- amorphous SiO$_{2}$ with a surface OH density of 4.1 nm⁻², band of the O-H stretch of hydrogen-bonded OH bonded to Si (the lower in wavenumber of 2 such; 2 modes per cell) at the reacting site after the step O-H* + Si(nPr)(OMe)3 → O-Si(OMe)3* + C3H8, supercell cross-section 1.5 nm²: DFT-PBEsol (remark: not checked against measurements; one small patch, and a learned potential made the glass; the product may have lower forms) infrared intensity (per cell, field normal to the surface) 200 km/mol